{"compound": "CH2NH* dissociation into CH2* and NH* on the Al/Ir-terminated IrAl(110) surface", "method": "harmonic transition-state theory on rev-vdW-DF2", "remark": "this method missed its lab check on barriers", "base-10 logarithm of the forward reaction rate constant in s⁻¹ at 200 °C": 3.9, "base-10 logarithm of the forward reaction rate constant in s⁻¹ at 300 °C": 5.6, "base-10 logarithm of the forward reaction rate constant in s⁻¹ at 400 °C": 6.8, "log10 of the backward rate constant in site⁻¹ s⁻¹ at 300 °C and unit coverages": 5.5, "log10 of the probability of reaction per surface impingement from the gas at 300 °C": 0.0}
{"compound": "polar orthorhombic (Pca21) Hf0.5Zr0.5O2 with Cr on 12.5% of the cation sites and compensating vacancies on 3.12% of the O sites", "system": "stress-free, one quasi-random Hf14Zr14Cr4O62 cell", "method": "r2SCAN+rVV10", "effective CN of O": 3.3, "average length of bonds to O [angstrom]": 2.110}
{"compound": "RuAl", "space_group": "Pm-3m", "system": "Pt-on-Al substitution (Pt_Al)", "method": "r2SCAN", "Pt Bader charge [e]": -0.65, "atomic magnetic moment of platinum [μ_B]": 0.0, "defect relaxation volume [Å³]": 3.4, "shortest platinum-ruthenium distance [angstrom]": 2.61, "shortest platinum-aluminum distance [angstrom]": 2.98}
{"compound": "interstitial H at the tetragonal MoSi2(110)/Ti-terminated TiN(111) interface", "system": "one solute atom per 0.71 nm², matched at 4:9 surface cells, rotated by 0.1°, TiN strained by 0.9% and 0.6%", "method": "r2SCAN", "remark": "this method missed its lab check; an idealized interface, with no sites tried inside the TiN; the conductor would break within itself first", "Rice-Wang change in work of separation per solute atom, solute on the MoSi2 fracture surface (negative if embrittling) [eV]": -0.19, "change in interfacial work of separation ΔW_sep per area, solute on the MoSi2 side after fracture [J/m²]": -0.04}